Task: estimate the r2SCAN ΔSCF on r2SCAN+rVV10 geometries result for a surface Al atom (bonded to 6 Al, and to C of the adsorbate; 0.6 Å above the adsorbate-free surface's top heavy atom) beside reacted GaEt3 (split into C4H10Ga (on Al) and C2H5 (on Al)) on bare Al(111) (coverage 0.91 per nm²) (remark: its lab check passed, but had no case like this; other products may be lower).
Answer: Al 2p3/2 binding energy (referenced to the Fermi level, calibrated to one measured line) 72.47 eV, Al 2p3/2 binding energy shift relative to the substrate peak -0.18 eV, Al 2p3/2 XPS shift due to initial-state effects, measured from the substrate's own peak -0.27 eV and final-state term of ΔEB(Al 2p3/2) relative to the substrate peak 0.09 eV

Q: What does HSE06 ΔSCF on r2SCAN+rVV10 geometries give for an Al atom (bonded to O and 2 C, and to O of the surface) of intact adsorbed AlMe2(OiPr) on (101) face of alpha-cristobalite (SiO₂) bearing 4.9 fluorine atoms per square nanometer (adsorbed at an areal density of 0.61/nm²) (remark: its lab check passed, but had no case like this; its calibration, in a metal, may not carry over)?
A: The EB(Al 2p3/2) (adsorbate-free surface E_vac = 0, calibrated to one experimental line) is 79.97 eV.

Q: What does PBEsol ΔSCF on r2SCAN+rVV10 geometries give for an Al atom (in C4H10AlO; bonded to O and C, and to 2 Ge of the surface) of the adsorbed product of the step AlMe2(OiPr) → AlMe(OiPr)* + Me* on clean Ge(100)-p(2×2) surface with asymmetric dimers (adsorbed at an areal density of 0.78/nm²) (remark: its lab check passed, but had no case like this; its calibration, in a metal, may not carry over; the product may have lower forms)?
A: The EB(Al 2p3/2) (adsorbate-free surface E_vac = 0, calibrated to one experimental line) is 78.51 eV.

Q: What does PBEsol ΔSCF on r2SCAN+rVV10 geometries give for an Al atom (in AlCl2; bonded to 2 Cl, and to 3 O of the surface) of the adsorbed product of the step O-H* + AlCl3 → O-AlCl2* + HCl on hydroxylated (001) face of monoclinic-phase HfO₂ bearing 7.6 bridging OH groups per square nanometer (adsorbed at an areal density of 0.95/nm²) (remark: its lab check passed, but had no case like this; its calibration, in a metal, may not carry over; the product may have lower forms)?
A: The EB(Al 2p3/2) (adsorbate-free surface E_vac = 0, calibrated to one experimental line) is 79.07 eV.

Task: estimate the HSE06 ΔSCF on r2SCAN+rVV10 geometries result for a surface Al atom (bonded to 3 N; 2.1 Å below the adsorbate-free surface's top heavy atom) beside reacted GaMe3 (split into C2H6Ga (on Al and F) and CH3 (on Al)) on AlN(0001) with 75% F coverage relative to the top-layer Al sites (adsorbed at an areal density of 1.00/nm²) (remark: its lab check passed, but had no case like this; the slab has an unscreened polarization field; the slab's own field lowers the top's lines by roughly 0.55 eV against the substrate's; its calibration, in a metal, may not carry over; other products may be lower).
Answer: EB(Al 2p3/2) (adsorbate-free surface E_vac = 0, calibrated to one experimental line) 80.75 eV

Q: What does HSE06 ΔSCF on r2SCAN+rVV10 geometries give for a surface Al atom (bonded to 4 O; 2.2 Å below the adsorbate-free surface's top heavy atom) beside intact adsorbed pyridine on Al₂O₃ (amorphous, bare surface) (adsorbed at an areal density of 0.90/nm²) (remark: one small patch, and a learned potential made the glass; its calibration, in a metal, may not carry over; a bond of the surface opens)?
A: The EB(Al 2p3/2) (adsorbate-free surface E_vac = 0, calibrated to one experimental line) is 80.35 eV.

Q: What does HSE06 ΔSCF on r2SCAN+rVV10 geometries give for an Al atom (in C4H10Al; bonded to 2 C, and to 2 O of the surface) of reacted AlEt3 (split into C4H10Al (on O) and C2H5 (on Zn)) on hydroxylated wurtzite ZnO(0001) (5.6 bridging OH/nm²) (adsorbed at an areal density of 0.92/nm²) (remark: its lab check passed, but had no case like this; the slab has an unscreened polarization field; the slab's own field lowers the top's lines by roughly 0.2 eV against the substrate's; its calibration, in a metal, may not carry over; other products may be lower)?
A: The EB(Al 2p3/2) (adsorbate-free surface E_vac = 0, calibrated to one experimental line) is 76.30 eV.

Task: estimate the HSE06 ΔSCF on r2SCAN+rVV10 geometries result for an Al atom (in AlCl; bonded to Cl, and to 3 O of the surface) of the adsorbed product of the step O-H* + O-AlMeCl* → (O)2AlCl* + CH4 (earlier: AlMe2Cl monomer binds at O-H and loses Me as CH4) on hydroxylated hexagonal La₂O₃(0001) with a surface OH concentration of 10.0 × 10¹⁴ cm⁻² (adsorbed at an areal density of 0.83/nm²) (remark: its lab check passed, but had no case like this; one of several forms of this termination; the surface is metastable, as it has a lower form; its calibration, in a metal, may not carry over; the product may have lower forms; a little less sure, as it converged slowly).
Answer: EB(Al 2p3/2) (adsorbate-free surface E_vac = 0, calibrated to one experimental line) 76.62 eV

Task: estimate the RPBE ΔSCF on r2SCAN+rVV10 geometries result for an Al atom (bonded to N, and to 3 Rh of the surface) of intact adsorbed AlH3(NMe3) on bare (111)-oriented rhodium surface (adsorbed at an areal density of 1.01/nm²) (remark: its lab check passed, but had no case like this; partly dissociated, with a bond stretched by over 18%; its calibration, in a metal, may not carry over).
Answer: Al 2p3/2 binding energy (referenced to the Fermi level, calibrated to one measured line) 73.35 eV

Task: estimate the r2SCAN ΔSCF on r2SCAN+rVV10 geometries result for an Al atom (bonded to O and 2 C, and to 2 Ni of the surface) of intact adsorbed AlMe2(OiPr) on clean NiSi(010) (Pnma setting, b the shortest axis) (adsorbed at an areal density of 0.44/nm²) (remark: its lab check passed, but had no case like this; the thin slab distorts; the surface is metastable, as it has a lower form; its calibration, in a metal, may not carry over; at best metastable, as a reacted form is lower).
Answer: Al 2p3/2 binding energy (referenced to the Fermi level, calibrated to one measured line) 73.13 eV

Q: What does RPBE ΔSCF on r2SCAN+rVV10 geometries give for an Al atom (in C2H6Al; bonded to 2 C, and to 3 Ag of the surface) of the adsorbed product of the step AlMe3 → AlMe2* + Me* on bare (111)-oriented silver surface (adsorbed at an areal density of 0.87/nm²) (remark: its lab check passed, but had no case like this; its calibration, in a metal, may not carry over; the product may have lower forms)?
A: The Al 2p3/2 binding energy (referenced to the Fermi level, calibrated to one measured line) is 72.80 eV.